First-principles data

Calculations on InGaAlSb3 (Imm2) with PBEsol yield an energy relative to the Cm (form 1) structure of 1.48 meV/atom.